Calculations on tetragonal La2AsO2 in I4/mmm (on the lattice of Y2AsO2) with HSE06 yield a calculated energy gap of 0.00 eV.
With HISS, we obtain for monoclinic ZnCd5Se6 in C2 a calculated energy gap of 1.31 eV.
Calculations on HgMoO4 in C2/c (-1.2% biaxial strain in the (100) plane) with HSE06 yield a calculated energy gap of 3.51 eV.
With HSE06, we obtain for monoclinic Mg2SiGeO6 in C2/m a calculated smallest direct gap of 5.651 eV.
With GLLB-SC, we obtain for cubic Ba2TlTaO6 in Fm-3m (-1.6% uniaxial strain along [001]) a calculated smallest direct gap of 4.581 eV.
With LDA, we obtain for monoclinic La4CSeS2 in P2/m (remark: doubtful: it includes the strain energy of another functional's geometry) a formation energy from the elements of -1.64 eV atom⁻¹.
Calculations on cubic In4Pd4BiSb3 in P-43m with PBEsol yield a cell volume per atom of 22.6 Å3/atom.
Calculations on tetragonal BaCdIn3 in I-4m2 (+2% uniaxial strain along [100], other dimensions held) with HISS yield a calculated energy gap of 0.00 eV.
With LDA, we obtain for monoclinic Ag2CdGeS3Se in Cm a formation energy from the elements of -0.37 eV atom⁻¹.
With PBEsol, we obtain for trigonal Li3LaAs2 in P-3m1 (remark: without LO-TO splitting) a highest optical phonon frequency at Γ of 419 cm-1.
Calculations on rhombohedral Ag3AuTeSe in R3 (+1.6% biaxial strain in the (0001) plane) with r²SCAN yield a calculated smallest direct gap of 1.111 eV.
With rVV10, we obtain for trigonal Zr3SSe5 in P31m a cell volume per atom of 25.6 Å3/atom.
Calculations on cubic Ta3Ni in Pm-3n with HSE06 (remark: doubtful: the average over energy may be far from the value at the Fermi level itself, and can even change the other way) yield a density of electronic states g(E) within roughly 0.4 eV on either side of the Fermi level of 0.772 states/eV per atom.
Calculations on tetragonal VCo3Al2 in P4/mmm (+2.4% uniaxial strain along [001]) with HSE06 (remark: doubtful) yield a tension-positive uniaxial stress of 5.113 GPa.
Calculations on trigonal Cd4Hg4S7Se in P3m1 with r²SCAN yield a cell volume per atom of 26.1 Å3/atom.
With HSE06, we obtain for tetragonal WRu2Ni in I4/mmm a cell volume per atom of 13.2 Å3/atom.
Calculations on cubic ZrV3 in Fm-3m with HSE06 yield a formation energy from the elements of 0.26 eV atom⁻¹.
Calculations on tetragonal BaAgGa3 in I4mm with r²SCAN yield a min. optical phonon freq. at Γ (imag. as negative) of 65.78 cm-1.
Calculations on rhombohedral TaNS in R-3m with optPBE-vdW yield an electron band mass of 0.48 m0.
With HSE12s, we obtain for tetragonal ZrNi2P2 in I4/mmm (remark: without LO-TO splitting) a highest optical phonon frequency at Γ of 493 cm-1.
With SOGGA, we obtain for monoclinic Ag2SnSeSTe in Cc a cell volume per atom of 27.0 Å3/atom.
With r2SCAN+D3(BJ), we obtain for RbCa2Cl5 in Immm an electron band mass of 0.92 m0.
With HISS, we obtain for trigonal CsPbBiBr6 in P312 (on the lattice of CsPbBiCl6) a calculated smallest direct gap of 4.140 eV.
With PBEsol, we obtain for monoclinic ordered ZnTe0.5Se0.5 in Cm (+2.4% biaxial strain in the (001) plane) an elastic strain energy of 3.485 meV atom⁻¹ and a mean biaxial stress (tension positive) of 0.767 GPa.
With PBEsol+SOC, we obtain for tetragonal Cu2CdTiS4 in I-42m (-1.5% uniaxial strain along [100]) a calculated energy gap of 0.62 eV.
Calculations on orthorhombic MoGeSi in Cmmm with PBEsol yield a min. optical phonon freq. at Γ (imag. as negative) of 162.1 cm-1, a λep of 0.103 and a mean free path of electrons at 300 K of 28.59 nm.
Calculations on Nb3Pd2 in I4/mmm (+1.5% biaxial strain in the (001) plane) with PET-OMat-S (machine-learned potential) yield a min. optical phonon freq. at Γ (imag. as negative) of 65.48 cm-1.
With GW (G0W0 from HSE06), we obtain for rhombohedral As3SbSe2Te4 in R3m (remark: doubtful) a calculated energy gap of 0.39 eV.
With LDA, we obtain for tetragonal Ba4SrAu2S8 in I4/mmm a cell volume per atom of 25.4 Å3/atom.
Calculations on monoclinic BaSr3Pd4Ag2 in C2 with PET-OMAD-S (machine-learned potential) yield a formation energy from the elements of -0.48 eV atom⁻¹.
With optB86b-vdW, we obtain for trigonal PdAuNiSn2 in P3m1 a density of electronic states g(E) within roughly 0.2 eV on either side of the Fermi level of 0.420 states/eV per atom.
With vdW-DF3-opt2, we obtain for orthorhombic CaCdGa3 in F222 a cell volume per atom of 20.8 Å3/atom.